DFT (r2SCAN) gives Au4Mn (I4/m) a Mn-projected spin moment magnitude from a calculation with spin-orbit coupling of 4.27 μB and a total spin magnetic moment with spin-orbit coupling of 4.30 μB per formula unit. DFT (r2SCAN) gives V3Te4 (C2/m) a V-projected spin moment magnitude from a calculation with spin-orbit coupling of 2.27 μB, a Te-projected spin moment magnitude from a calculation with spin-orbit coupling of 0.14 μB and a total spin magnetic moment with spin-orbit coupling of 7.06 μB per formula unit.